Q: What does r²SCAN give for ZrTi5Nb2 (space group Fmm2)?
A: The plasma energy is 3.07 eV, the RMS Fermi velocity is 2.63 ×10⁵ m/s, the resistivity–mean free path product (ρλ) is 14.5 ×10⁻¹⁶ Ω m², the lowest plasma frequency ωp is 2.71 eV, the largest intraband plasma frequency is 3.60 eV and the resistivity × MFP along the best axis is 10.8 ×10⁻¹⁶ Ω m².

Task: estimate the r2SCAN+rVV10 result for ScTe3 (space group Cmcm).
Answer: plasma energy 6.10 eV, RMS Fermi velocity 13.7 ×10⁵ m/s, resistivity–mean free path product (ρλ) 19.5 ×10⁻¹⁶ Ω m², lowest plasma frequency ωp 0.58 eV, largest intraband plasma frequency 7.69 eV and resistivity × MFP along the best axis 12.4 ×10⁻¹⁶ Ω m²